Relaxed structures from a DFT study of interstitial As in GaAl3P4 (P-43m)

They can include metastable forms and reference structures, such as a clean host or a free molecule. Learned potentials proposed many of the starting structures, and made any amorphous part.

A periodic cell (Al18AsGa6P24, charge +2, atomic moments summing to 0.5 μB), relaxed in r2SCAN with forces of up to 0.11 eV/Å left:
49
Lattice="-5.4726 -5.4726 5.4726 -5.4726 5.4726 5.4726 -5.4726 0 -10.9453" pbc="T T T"
Al -8.195 -0.021 -8.218
P -6.858 1.386 -6.873
Al -8.218 -2.743 -5.496
Ga -10.928 -0.02 -5.471
Ga -5.568 -0.02 -5.527
Al -8.205 2.723 -5.473
Ga -10.929 5.455 -5.465
P -9.592 -4.083 -4.127
P -12.303 -1.362 -4.103
P -6.868 -1.372 -4.115
P -9.573 1.366 -4.122
P -4.205 1.412 -4.083
P -12.295 4.104 -4.107
Al -10.951 -2.736 -2.752
Al -5.364 -2.628 -2.838
Al -8.217 0.015 -2.763
Al -10.964 2.7 -2.771
Al -13.647 -0.013 -2.722
Al -2.722 0.023 -2.582
P -6.8 -4.03 -1.506
P -15.016 -1.359 -1.351
P -9.607 -1.327 -1.406
P -6.83 1.342 -1.381
P -12.313 1.376 -1.369
P -9.588 4.078 -1.397
P -4.092 -1.373 -1.331
Al -8.222 -2.549 -0.008
Ga -10.963 0.017 -0.016
Ga -5.454 0.023 0.006
Al -8.223 2.66 -0.027
As -7.874 -5.199 0.243
P -12.314 -1.359 1.344
P -6.801 -1.341 1.377
P -9.571 1.338 1.366
P -4.069 1.359 1.357
P -6.784 3.972 1.424
Al -13.718 -0.003 2.646
Al -5.456 -2.726 2.74
Al -8.17 0.019 2.727
Al -11.03 -2.652 2.798
Al -5.344 2.643 2.841
P -6.793 -4.084 4.125
P -9.505 -1.406 4.071
P -4.094 -1.364 4.094
P -6.829 1.358 4.116
Al -8.164 -2.746 5.496
Ga -10.692 -0.012 5.483
Al -8.161 2.738 5.48
P -9.518 1.402 6.879

A periodic cell (Al18AsGa6P24, atomic moments summing to 0.5 μB), relaxed in r2SCAN:
49
Lattice="-5.4726 -5.4726 5.4726 -5.4726 5.4726 5.4726 -5.4726 0 -10.9453" pbc="T T T"
P -6.878 1.402 -6.82
Al -8.062 -2.548 -5.616
Ga -5.435 0.078 -5.489
Al -8.251 2.737 -5.433
P -12.293 -1.397 -4.114
P -6.77 -1.254 -4.126
P -9.607 1.36 -4.098
As -10.485 -5.037 -3.781
P -8.944 -3.422 -3.691
Al -2.812 -0.018 -2.795
Al -10.977 2.735 -2.759
Al -5.523 -2.726 -2.731
Al -8.225 0.014 -2.732
Al -5.512 2.748 -2.732
Al -10.94 -2.627 -2.615
P -4.141 -1.39 -1.39
P -12.315 1.352 -1.377
P -6.867 1.373 -1.361
P -9.588 -1.267 -1.263
P -9.592 4.064 -1.323
Al -8.202 -2.708 0.014
Ga -5.49 -0.022 -0.031
Al -8.25 2.69 0.039
Ga -10.971 0.052 0.078
P -4.113 1.331 1.314
P -9.586 -4.045 1.358
P -6.835 -1.365 1.373
P -12.367 -1.336 1.393
P -9.606 1.371 1.44
P -6.883 4.06 1.378
Al -5.474 -2.76 2.71
Al -8.229 -0.037 2.746
Al -2.735 0.004 2.686
Al -5.501 2.65 2.674
Al -13.635 0.005 2.864
P -6.928 -4.109 3.999
P -4.101 3.99 3.996
P -9.587 -1.398 4.117
P -4.127 -1.341 4.053
P -6.863 1.326 4.088
P -12.266 1.359 4.201
Ga -5.768 5.153 5.102
Al -8.344 2.6 5.414
Al -8.212 -2.765 5.469
Ga -10.957 -0.072 5.518
Ga -5.482 -0.008 5.467
P -7.033 3.922 6.78
P -9.622 1.278 6.863
Al -8.201 -0.03 8.198

A periodic cell (Al18AsGa6P24, charge +5), relaxed in HSE06 with forces of up to 0.14 eV/Å left:
49
Lattice="-5.4726 -5.4726 5.4726 -5.4726 5.4726 5.4726 -5.4726 0 -10.9453" pbc="T T T"
P -9.511 -1.375 -6.853
P -6.756 1.43 -6.879
Ga -10.784 0.122 -5.601
Al -8.104 -2.663 -5.485
Ga -5.275 -0.121 -5.339
Al -8.161 2.828 -5.316
P -9.457 -4.101 -4.098
P -12.226 -1.4 -4.064
P -6.778 -1.372 -4.081
P -9.517 1.358 -4.089
P -12.231 4.036 -4.131
Al -8.112 0.016 -2.767
Al -2.707 -0.007 -2.763
As -10.768 -2.73 -2.742
Al -13.638 0.152 -2.658
Al -10.874 2.738 -2.711
P -9.493 -1.37 -1.358
P -4.03 -1.371 -1.387
P -6.814 1.383 -1.364
P -9.514 4.098 -1.381
P -15.035 -1.351 -1.344
P -12.23 1.389 -1.321
Ga -5.547 -0.129 -0.131
Al -8.106 -2.8 0.02
Ga -10.907 0.013 0.038
Al -8.175 2.723 0.01
P -6.827 4.124 1.337
P -9.532 -4.063 1.381
P -6.798 -1.38 1.378
P -12.235 -1.326 1.421
P -9.514 1.35 1.358
P -4.087 1.368 1.372
Al -2.679 -0.124 2.648
Al -5.387 -2.739 2.681
Al -8.186 -0.03 2.711
Al -10.861 2.714 2.733
Al -5.626 2.738 2.739
Al -2.81 2.746 2.736
Al -10.889 -2.74 2.774
Al -13.573 0 2.837
P -6.753 -4.12 4.027
P -9.513 -1.365 4.124
P -6.861 1.329 4.118
P -12.214 1.38 4.117
Al -8.165 -2.82 5.325
Ga -10.892 -0.02 5.475
Al -8.193 2.728 5.461
Ga -5.558 -5.379 5.554
P -9.511 1.338 6.818

A periodic cell (Al18AsGa6P24, charge +4, net moment 1 μB), relaxed in HSE06:
49
Lattice="-5.4726 -5.4726 5.4726 -5.4726 5.4726 5.4726 -5.4726 0 -10.9453" pbc="T T T"
P -9.535 -1.415 -6.83
P -6.825 1.371 -6.843
Ga -10.797 0.079 -5.552
Al -8.096 -2.694 -5.484
Ga -11.012 -5.377 -5.385
Ga -5.286 -0.082 -5.386
Al -8.171 2.779 -5.327
P -9.425 -4.136 -4.122
P -12.295 -1.369 -4.098
P -6.766 -1.359 -4.105
P -9.526 1.353 -4.065
P -12.246 4.057 -4.113
Al -8.091 0.021 -2.759
Al -2.704 -0.01 -2.758
As -10.738 -2.728 -2.724
Al -13.653 0.145 -2.699
Al -10.883 2.74 -2.712
P -15.025 -1.359 -1.351
P -4.033 -1.372 -1.381
P -6.794 1.396 -1.362
P -9.505 4.097 -1.389
P -9.427 -1.338 -1.332
P -12.232 1.375 -1.344
Ga -5.53 -0.111 -0.113
Al -8.093 -2.786 0.018
Ga -10.892 0.001 0.015
Al -8.171 2.729 0.008
P -6.816 4.122 1.343
P -9.513 -4.07 1.375
P -12.231 -1.352 1.392
P -6.798 -1.365 1.388
P -9.523 1.361 1.354
P -4.081 1.366 1.374
Al -10.885 -2.741 2.748
Al -5.42 -2.74 2.704
Al -2.709 -0.134 2.701
Al -8.182 -0.003 2.715
Al -10.868 2.728 2.726
Al -5.602 2.734 2.744
Al -2.77 2.735 2.738
Al -13.562 -0.017 2.804
P -6.781 -4.115 4.056
P -9.536 -1.349 4.09
P -6.84 1.331 4.135
P -12.218 1.377 4.102
Al -8.187 -2.768 5.332
Ga -10.892 -0.009 5.47
Al -8.184 2.735 5.468
P -9.536 1.372 6.822

A periodic cell (Al18AsGa6P24, charge +3), relaxed in HSE06:
49
Lattice="-5.4726 -5.4726 5.4726 -5.4726 5.4726 5.4726 -5.4726 0 -10.9453" pbc="T T T"
P -6.819 -1.291 -9.558
Al -5.529 0.125 -8.145
P -7.027 1.104 -6.661
Al -8.176 -2.565 -5.495
Al -8.181 2.864 -5.473
Ga -5.479 -0.032 -5.237
P -9.522 1.46 -4.15
P -9.597 -3.981 -4.056
P -6.845 -1.392 -3.97
Al -8.109 0.183 -2.768
Al -5.42 -2.71 -2.657
As -10.956 -2.401 -2.678
Al -13.669 0.134 -2.734
Al -2.754 0.07 -2.746
Al -10.925 2.689 -2.739
P -14.993 -1.291 -1.406
P -4.098 -1.268 -1.351
P -9.467 -1.127 -1.394
P -6.783 1.509 -1.375
P -9.57 4.185 -1.386
P -6.807 -4.036 -1.317
P -12.329 1.459 -1.325
Al -8.209 -2.652 -0.028
Ga -10.916 0.134 0.018
Ga -5.471 0.094 0.004
Al -8.126 2.78 0.056
P -12.245 -1.291 1.342
P -6.86 -1.277 1.338
P -9.567 -4.002 1.363
P -9.547 1.466 1.38
P -4.095 1.454 1.385
P -6.83 4.214 1.37
Al -5.553 -2.703 2.683
Al -13.529 0.083 2.75
Al -8.178 0.087 2.736
Al -5.469 2.84 2.71
Al -10.872 -2.615 2.763
Al -2.953 -0.049 2.764
P -6.891 -4.024 4.09
P -4.237 -1.408 4.12
P -9.507 -1.27 4.132
P -6.827 1.499 4.073
Ga -5.476 -5.389 5.319
Ga -5.432 0.166 5.391
Al -8.255 2.775 5.42
Al -8.177 -2.658 5.512
Ga -10.903 0.058 5.487
P -6.785 -1.15 6.779
P -9.565 1.46 6.847

A periodic cell (Al18AsGa6P24, charge +2, net moment 1 μB), relaxed in HSE06:
49
Lattice="-5.4726 -5.4726 5.4726 -5.4726 5.4726 5.4726 -5.4726 0 -10.9453" pbc="T T T"
Ga -5.475 -0.012 -10.893
Al -8.19 -0.096 -8.178
P -6.884 1.355 -6.858
P -9.582 -1.415 -6.829
Al -8.223 -2.781 -5.461
Ga -5.575 -0.042 -5.49
Al -8.221 2.701 -5.458
Ga -10.888 -0.016 -5.447
P -9.582 -4.124 -4.082
P -6.841 -1.441 -4.092
P -12.253 -1.342 -4.065
P -9.548 1.342 -4.067
P -4.225 1.256 -4.05
P -12.313 4.06 -4.103
Al -10.944 -2.776 -2.73
Al -8.219 -0.093 -2.73
Al -13.668 -0.035 -2.708
Al -2.772 0.001 -2.697
Al -10.954 2.696 -2.732
P -7.023 1.667 -1.524
P -4.022 -1.638 -1.42
P -12.328 1.36 -1.374
P -9.648 4.129 -1.386
P -9.573 -1.442 -1.345
P -15.032 -1.34 -1.295
As -6.182 -1.159 -0.698
Ga -10.97 -0.043 -0.076
Al -8.339 -2.93 0.02
Ga -5.464 1.02 0.039
Al -8.334 2.862 0.053
P -12.342 -1.345 1.319
P -9.537 1.261 1.275
P -6.87 4.1 1.42
P -6.911 -1.633 1.467
P -3.935 1.584 1.549
Al -10.912 -2.616 2.638
Al -10.946 2.546 2.619
Al -13.705 -0.034 2.729
Al -8.18 0.006 2.724
Al -5.408 -2.872 2.811
Al -5.485 2.833 2.858
P -9.54 -1.372 4.089
P -12.323 1.294 4.109
P -6.788 1.319 4.102
P -6.871 -4.148 4.156
Al -8.101 -2.637 5.473
Ga -10.954 -0.047 5.479
Al -8.144 2.597 5.553
P -9.577 1.281 6.855

A periodic cell (Al18AsGa6P24, charge +1), relaxed in HSE06 with forces of up to 0.14 eV/Å left:
49
Lattice="-5.4726 -5.4726 5.4726 -5.4726 5.4726 5.4726 -5.4726 0 -10.9453" pbc="T T T"
Ga -5.485 -0.022 -10.875
P -6.915 1.361 -6.87
P -9.567 -1.427 -6.832
Al -8.21 -2.782 -5.452
Ga -5.612 -0.021 -5.479
Al -8.234 2.706 -5.454
Ga -10.86 -0.026 -5.44
P -9.584 -4.125 -4.078
P -6.844 -1.442 -4.072
P -12.251 -1.343 -4.068
P -9.528 1.326 -4.046
P -4.236 1.261 -4.049
Al -10.942 -2.772 -2.721
Al -8.151 -0.063 -2.658
Al -13.671 -0.041 -2.707
Al -2.797 -0.012 -2.671
Al -10.946 2.701 -2.733
P -7.06 1.791 -1.545
P -3.972 -1.728 -1.445
P -12.326 1.365 -1.388
P -9.69 4.168 -1.377
P -9.551 -1.45 -1.346
P -15.049 -1.339 -1.295
As -6.05 -1.137 -0.601
Ga -10.947 -0.031 -0.102
Al -8.312 -2.936 0.03
Ga -5.532 1.04 -0.024
Al -8.359 2.9 0.04
P -12.333 -1.319 1.275
P -9.532 1.266 1.266
P -6.885 4.117 1.425
P -6.911 -1.7 1.493
P -3.981 1.596 1.508
Al -10.931 -2.589 2.619
Al -10.946 2.535 2.642
Al -13.706 -0.053 2.722
Al -2.755 -0.075 2.732
Al -8.149 -0.009 2.696
Al -5.416 -2.9 2.836
Al -5.492 2.832 2.844
P -9.533 -1.362 4.071
P -12.338 1.271 4.098
P -6.757 1.291 4.1
P -6.878 -4.165 4.181
Al -8.116 -2.636 5.472
Ga -10.959 -0.056 5.467
Al -8.12 2.556 5.543
P -6.855 4.047 6.848
P -9.58 1.27 6.857

A periodic cell (Al18AsGa6P24, net moment 1 μB), relaxed in HSE06:
49
Lattice="-5.4726 -5.4726 5.4726 -5.4726 5.4726 5.4726 -5.4726 0 -10.9453" pbc="T T T"
Al -8.199 -0.027 -8.194
P -6.869 1.411 -6.862
P -9.543 4.057 -6.799
Ga -5.478 0.074 -5.533
Al -8.234 -2.71 -5.442
Ga -10.933 -0.053 -5.413
Al -8.189 2.733 -5.407
P -9.679 -4.103 -4.173
P -6.826 -1.266 -4.181
P -12.32 -1.398 -4.069
P -9.58 1.357 -4.074
P -12.319 4.077 -4.096
Al -5.339 -2.565 -2.876
Al -2.711 -0.007 -2.775
Al -10.946 -2.725 -2.72
Al -13.636 -0.029 -2.657
Al -8.206 0.004 -2.717
Al -10.976 2.705 -2.72
Al -5.513 2.737 -2.689
P -7.275 -3.437 -1.998
P -4.056 -1.343 -1.353
P -9.62 4.07 -1.364
P -9.68 -1.259 -1.348
P -12.347 1.403 -1.318
P -6.848 1.358 -1.332
Al -8.338 -2.618 0.004
Ga -5.461 -0.007 0.011
Al -8.184 2.744 0.028
Ga -11.002 0.069 0.05
P -9.616 -4.068 1.39
P -6.834 -1.393 1.355
P -12.324 -1.328 1.431
P -4.074 1.331 1.386
P -9.539 1.355 1.39
P -6.774 3.909 1.562
Al -5.475 -2.757 2.743
Al -13.823 0.009 2.666
Al -8.174 -0.026 2.758
Al -5.405 2.591 2.874
P -6.822 -4.155 4.075
P -9.466 -1.486 4.103
P -4.115 -1.378 4.107
P -6.832 1.284 4.183
As -12.663 0.42 5.029
Ga -5.502 5.421 5.435
Al -8.137 -2.819 5.493
Al -8.19 2.71 5.478
Ga -10.577 -0.317 5.774
P -9.478 1.367 6.941

A periodic cell (Al18AsGa6P24, charge -1), relaxed in HSE06:
49
Lattice="-5.4726 -5.4726 5.4726 -5.4726 5.4726 5.4726 -5.4726 0 -10.9453" pbc="T T T"
P -6.82 1.38 -6.909
Al -8.281 -2.685 -5.496
Ga -5.46 0.056 -5.507
Al -8.189 2.686 -5.481
P -10.359 -3.716 -4.879
P -6.831 -1.297 -4.17
P -9.577 1.363 -4.102
As -8.737 -3.736 -3.238
Al -10.952 -2.684 -2.769
Al -2.815 -0.049 -2.824
Al -5.576 -2.746 -2.733
Al -8.209 -0.005 -2.737
Al -13.697 0.061 -2.689
Al -10.97 2.682 -2.724
Al -5.419 2.686 -2.735
P -4.142 -1.401 -1.397
P -6.84 1.366 -1.373
P -9.626 -1.284 -1.331
P -12.347 1.382 -1.295
P -9.612 3.993 -1.298
Al -8.2 -2.727 -0.067
Ga -5.478 -0.022 -0.022
Al -8.219 2.665 0.047
Ga -10.936 0.06 0.069
P -9.55 -4.084 1.3
P -4.101 1.386 1.287
P -12.249 -1.459 1.357
P -6.855 -1.373 1.358
P -6.839 4.056 1.376
P -9.59 1.382 1.466
Al -2.736 0.062 2.658
Al -5.462 2.682 2.709
Al -5.5 -2.712 2.772
Al -8.209 -0.024 2.753
Al -13.449 -0.312 2.998
P -6.95 -4.167 3.976
P -4.092 -1.261 4.028
P -9.544 -1.402 4.122
P -6.856 1.372 4.096
P -4.072 4.024 4.054
P -12.183 1.274 4.257
Ga -5.642 5.252 5.278
Al -8.135 -2.74 5.464
Ga -5.483 0.012 5.463
Al -8.251 2.71 5.464
Ga -10.833 -0.054 5.591
P -6.887 4.034 6.85
P -6.892 -1.273 6.87
P -9.573 1.409 6.917

A periodic cell (Al18AsGa6P24, net moment 1 μB), relaxed in HSE06:
49
Lattice="-5.4726 -5.4726 5.4726 -5.4726 5.4726 5.4726 -5.4726 0 -10.9453" pbc="T T T"
Ga -5.49 -0.027 -10.871
P -6.907 1.361 -6.867
Al -8.213 -2.779 -5.462
Ga -5.61 -0.025 -5.477
Al -8.227 2.712 -5.457
Ga -10.873 -0.027 -5.446
P -9.583 -4.126 -4.081
P -12.263 -1.362 -4.088
P -6.857 -1.439 -4.075
P -9.531 1.323 -4.059
P -4.233 1.255 -4.061
P -12.329 4.047 -4.086
Al -10.944 -2.767 -2.726
Al -13.664 -0.053 -2.712
Al -8.146 -0.048 -2.652
Al -2.794 -0.013 -2.682
Al -10.939 2.701 -2.733
P -7.042 1.775 -1.56
P -3.988 -1.693 -1.429
P -12.324 1.359 -1.39
P -9.691 4.171 -1.378
P -9.554 -1.445 -1.35
P -15.049 -1.336 -1.292
As -6.041 -1.072 -0.56
Ga -10.95 -0.032 -0.086
Al -8.311 -2.959 0.001
Al -8.342 2.87 0.01
Ga -5.928 1.06 0.383
P -12.316 -1.342 1.289
P -9.556 1.289 1.272
P -6.876 4.107 1.411
P -6.925 -1.789 1.487
P -3.97 1.576 1.474
Al -8.067 0.023 2.602
Al -10.906 -2.614 2.656
Al -13.703 -0.067 2.713
Al -2.766 -0.047 2.722
Al -10.952 2.562 2.666
Al -5.411 -2.93 2.835
Al -5.455 2.805 2.817
P -9.494 -1.322 4.028
P -4.099 -1.426 4.1
P -12.334 1.256 4.085
P -6.752 1.304 4.099
P -6.877 -4.175 4.182
Al -8.155 -2.653 5.446
Ga -10.944 -0.071 5.451
Al -8.124 2.568 5.53
P -9.564 1.26 6.847

A periodic cell (Al18AsGa6P24, charge -3), relaxed in HSE06:
49
Lattice="-5.4726 -5.4726 5.4726 -5.4726 5.4726 5.4726 -5.4726 0 -10.9453" pbc="T T T"
Al -8.177 -0.013 -8.192
P -6.804 1.495 -6.969
P -9.578 -1.367 -6.815
Ga -5.346 0.208 -5.651
Ga -10.945 0.015 -5.46
Al -8.168 2.731 -5.451
Al -8.269 -2.692 -5.278
P -9.836 -4.35 -4.371
P -6.647 -1.097 -4.322
P -12.255 -1.373 -4.077
P -9.557 1.36 -4.084
Al -10.727 -2.704 -2.785
Al -2.826 -0.009 -2.828
As -8.202 -2.803 -2.744
Al -5.691 -2.7 -2.687
Al -8.206 -0.133 -2.742
Al -10.939 2.742 -2.714
Al -13.596 -0.009 -2.645
P -4.163 -1.374 -1.394
P -6.867 1.36 -1.39
P -9.523 4.158 -1.435
P -12.38 1.495 -1.283
P -9.763 -1.103 -1.164
Al -8.151 -2.698 -0.198
Ga -5.479 0.015 -0.015
Al -8.253 2.731 -0.018
Ga -11.067 0.195 0.166
P -9.509 -3.975 1.283
P -6.845 -1.367 1.341
P -12.372 -1.311 1.436
P -4.066 1.336 1.353
P -6.86 3.99 1.439
P -9.621 1.49 1.493
Al -10.959 -2.733 2.712
Al -5.477 -2.738 2.738
Al -8.245 -0.012 2.718
Al -13.686 0.191 2.741
Al -5.473 2.63 2.737
P -6.902 -4.168 4.003
P -4.088 3.992 4.041
P -9.501 -1.47 4.12
P -6.883 1.338 4.118
P -12.057 1.12 4.372
Ga -5.634 5.265 5.289
Al -8.117 -2.783 5.485
Al -8.309 2.683 5.462
Ga -10.79 -0.211 5.66
P -6.926 4.002 6.822
P -9.525 1.303 6.948

A periodic cell (Al18AsGa6P24, charge -2, net moment 1 μB), relaxed in HSE06 with forces of up to 0.13 eV/Å left:
49
Lattice="-5.4726 -5.4726 5.4726 -5.4726 5.4726 5.4726 -5.4726 0 -10.9453" pbc="T T T"
Al -8.186 -0.014 -8.195
P -6.809 1.478 -6.959
P -9.582 -1.367 -6.821
Ga -5.365 0.212 -5.616
Al -8.171 2.731 -5.467
Al -8.268 -2.685 -5.306
P -9.806 -4.318 -4.339
P -6.673 -1.126 -4.289
P -12.264 -1.366 -4.083
P -9.573 1.384 -4.095
Al -10.771 -2.7 -2.777
Al -2.791 -0.005 -2.797
As -8.226 -2.797 -2.727
Al -5.66 -2.692 -2.693
Al -13.626 -0.003 -2.678
Al -8.209 -0.027 -2.739
Al -10.961 2.741 -2.714
P -4.153 -1.369 -1.393
P -6.849 1.385 -1.379
P -9.555 4.138 -1.403
P -12.397 1.482 -1.297
P -9.745 -1.128 -1.188
Al -8.159 -2.695 -0.161
Ga -5.47 0.011 -0.011
Al -8.248 2.731 -0.002
Ga -11.049 0.215 0.138
P -9.498 -3.995 1.3
P -6.839 -1.366 1.343
P -12.338 -1.324 1.402
P -4.069 1.338 1.355
P -6.86 3.996 1.439
P -9.614 1.482 1.489
Al -10.937 -2.732 2.709
Al -5.476 -2.745 2.735
Al -8.235 -0.015 2.72
Al -13.691 0.094 2.744
Al -5.473 2.63 2.736
P -6.86 -4.17 4.046
P -4.08 3.993 4.03
P -9.492 -1.473 4.113
P -6.88 1.338 4.115
P -12.084 1.155 4.335
Ga -5.594 5.24 5.322
Al -8.118 -2.788 5.49
Ga -5.477 0.012 5.478
Al -8.302 2.685 5.455
Ga -10.817 -0.23 5.615
P -6.928 4.006 6.828
P -9.559 1.305 6.901

A periodic cell (Al18AsGa6P24, charge +3, net moment 2 μB), relaxed in HSE06 with forces of up to 0.12 eV/Å left:
49
Lattice="-5.4726 -5.4726 5.4726 -5.4726 5.4726 5.4726 -5.4726 0 -10.9453" pbc="T T T"
P -6.833 -1.272 -9.528
Al -5.467 0.183 -8.195
P -6.878 1.36 -6.8
Al -8.179 -2.585 -5.489
Al -8.205 2.862 -5.451
Ga -5.53 0.044 -5.281
P -9.455 -4.21 -4.196
P -9.54 1.443 -4.133
P -6.864 -1.358 -3.993
As -10.659 -2.26 -2.991
Al -5.431 -2.678 -2.669
Al -13.713 0.141 -2.691
Al -8.169 0.138 -2.728
Al -2.744 0.069 -2.725
Al -10.924 2.709 -2.736
P -6.822 1.484 -1.364
P -9.596 4.204 -1.366
P -6.817 -4.031 -1.336
P -4.105 -1.259 -1.338
P -9.531 -1.153 -1.293
P -12.323 1.462 -1.331
Al -8.21 -2.685 0.006
Ga -5.493 0.084 0.012
Ga -10.967 0.14 0.067
Al -8.148 2.786 0.061
P -9.568 -4.03 1.384
P -12.223 -1.358 1.366
P -6.877 -1.277 1.357
P -4.107 1.428 1.384
P -9.564 1.473 1.393
P -6.84 4.218 1.369
Al -5.536 -2.668 2.707
Al -5.497 2.804 2.687
Al -10.866 -2.661 2.794
Al -13.49 0.001 2.766
Al -2.9 0.034 2.81
Al -8.2 0.091 2.751
P -6.863 -4.025 4.107
P -4.204 -1.359 4.141
P -9.521 -1.276 4.148
P -6.844 1.493 4.095
Ga -5.478 0.144 5.432
Al -8.264 2.787 5.44
Al -8.203 -2.686 5.51
Ga -10.913 0.074 5.493
P -6.885 -1.157 6.817
P -9.58 1.473 6.864
P -9.544 -1.356 9.51
Ga -10.959 -0.001 10.76

A periodic cell (Al18AsGa6P24, charge +5), relaxed in DD-RSH-CAM:
49
Lattice="-5.4726 -5.4726 5.4726 -5.4726 5.4726 5.4726 -5.4726 0 -10.9453" pbc="T T T"
P -6.752 1.429 -6.888
P -9.512 -1.385 -6.849
Ga -10.787 0.121 -5.602
Al -8.105 -2.666 -5.481
Ga -5.274 -0.118 -5.34
Al -8.157 2.826 -5.318
P -9.472 -4.093 -4.094
P -12.216 -1.412 -4.061
P -6.776 -1.376 -4.08
P -9.516 1.361 -4.09
P -12.238 4.037 -4.127
Al -8.112 0.017 -2.775
Al -2.703 -0.007 -2.758
As -10.756 -2.717 -2.722
Al -13.634 0.15 -2.663
Al -10.874 2.741 -2.714
P -4.028 -1.375 -1.39
P -6.822 1.384 -1.368
P -9.511 4.096 -1.384
P -15.026 -1.356 -1.35
P -9.48 -1.356 -1.349
P -12.233 1.394 -1.326
Ga -5.549 -0.129 -0.135
Al -8.108 -2.807 0.018
Ga -10.912 0.016 0.042
Al -8.176 2.722 0.01
P -6.832 4.121 1.339
P -9.526 -4.065 1.388
P -6.803 -1.385 1.375
P -12.243 -1.325 1.429
P -9.507 1.349 1.363
P -4.082 1.367 1.369
Al -5.392 -2.737 2.684
Al -2.686 -0.127 2.655
Al -8.182 -0.034 2.712
Al -10.86 2.709 2.732
Al -5.622 2.738 2.735
Al -2.806 2.743 2.731
Al -10.894 -2.744 2.771
Al -13.581 0.008 2.835
P -6.757 -4.115 4.033
P -9.521 -1.365 4.114
P -6.863 1.333 4.112
P -12.214 1.378 4.115
Al -8.171 -2.811 5.322
Ga -5.555 -5.386 5.549
Ga -10.89 -0.019 5.479
Al -8.19 2.729 5.459
P -9.508 1.348 6.824

A periodic cell (Al18AsGa6P24, charge +4, net moment 1 μB), relaxed in DD-RSH-CAM:
49
Lattice="-5.4726 -5.4726 5.4726 -5.4726 5.4726 5.4726 -5.4726 0 -10.9453" pbc="T T T"
P -9.533 -1.419 -6.834
P -6.823 1.374 -6.846
Ga -10.797 0.078 -5.552
Al -8.096 -2.693 -5.484
Ga -11.013 -5.376 -5.384
Ga -5.287 -0.08 -5.388
Al -8.171 2.778 -5.329
P -9.422 -4.133 -4.118
P -12.293 -1.372 -4.095
P -6.769 -1.362 -4.103
P -9.524 1.356 -4.062
P -12.249 4.054 -4.11
Al -8.091 0.022 -2.76
Al -2.704 -0.01 -2.758
As -10.735 -2.728 -2.724
Al -13.652 0.144 -2.699
Al -10.883 2.74 -2.711
P -15.026 -1.359 -1.351
P -4.03 -1.375 -1.384
P -6.797 1.398 -1.365
P -9.503 4.094 -1.392
P -9.424 -1.341 -1.335
P -12.235 1.377 -1.346
Ga -5.53 -0.111 -0.113
Al -8.093 -2.787 0.019
Ga -10.892 -0.001 0.014
Al -8.171 2.729 0.008
P -6.818 4.119 1.346
P -9.511 -4.067 1.378
P -12.234 -1.354 1.394
P -6.801 -1.367 1.39
P -9.521 1.363 1.356
P -4.082 1.367 1.375
Al -10.885 -2.741 2.748
Al -5.421 -2.74 2.703
Al -2.71 -0.132 2.701
Al -8.182 -0.003 2.715
Al -10.867 2.728 2.725
Al -5.602 2.734 2.745
Al -2.771 2.736 2.738
Al -13.563 -0.016 2.805
P -6.784 -4.111 4.052
P -9.533 -1.352 4.087
P -6.844 1.332 4.133
P -12.219 1.38 4.099
Al -8.187 -2.768 5.334
Ga -10.892 -0.009 5.47
Al -8.184 2.735 5.468
P -9.534 1.374 6.824

A periodic cell (Al18AsGa6P24, charge +3), relaxed in DD-RSH-CAM:
49
Lattice="-5.4726 -5.4726 5.4726 -5.4726 5.4726 5.4726 -5.4726 0 -10.9453" pbc="T T T"
P -6.821 -1.293 -9.557
Al -5.53 0.125 -8.146
P -7.031 1.106 -6.665
Al -8.177 -2.564 -5.495
Al -8.18 2.866 -5.472
Ga -5.477 -0.032 -5.236
P -9.597 -3.978 -4.053
P -9.519 1.463 -4.148
P -6.848 -1.395 -3.968
Al -8.107 0.185 -2.769
Al -5.421 -2.71 -2.658
As -10.951 -2.404 -2.674
Al -13.668 0.133 -2.733
Al -2.755 0.07 -2.747
Al -10.926 2.691 -2.74
P -14.99 -1.294 -1.409
P -4.097 -1.269 -1.354
P -9.463 -1.128 -1.396
P -6.785 1.514 -1.377
P -9.569 4.184 -1.39
P -6.81 -4.034 -1.32
P -12.332 1.461 -1.327
Al -8.209 -2.652 -0.029
Ga -10.916 0.135 0.019
Ga -5.472 0.095 0.003
Al -8.128 2.782 0.056
P -12.247 -1.294 1.345
P -6.863 -1.279 1.339
P -9.564 -3.997 1.366
P -9.544 1.468 1.383
P -4.093 1.456 1.388
P -6.832 4.213 1.374
Al -5.554 -2.705 2.681
Al -13.532 0.083 2.749
Al -8.177 0.087 2.736
Al -5.469 2.839 2.711
Al -10.87 -2.614 2.765
Al -2.953 -0.051 2.762
P -6.895 -4.021 4.086
P -4.237 -1.412 4.116
P -9.502 -1.272 4.131
P -6.829 1.501 4.072
Ga -5.476 -5.389 5.318
Ga -5.431 0.164 5.392
Al -8.255 2.776 5.419
Al -8.176 -2.66 5.513
Ga -10.903 0.058 5.487
P -6.787 -1.156 6.784
P -9.561 1.463 6.849
